Calculated properties

| Crystal | Symmetry | Functional | Theoretical bandgap energy [eV] |
|---|---|---|---|
| intermetallic MoPt6Zn | P4/mmm | hybrid DFT (HSE06) | 0.00 |